{"compound": "LiCu(SO4)(OH)", "space_group": "P2_1/m", "method": "HSE06", "theoretical direct band gap [eV]": 4.29}
{"compound": "Rb2PbUSe4", "space_group": "P2/m", "method": "HSE06", "theoretical direct band gap [eV]": 2.18}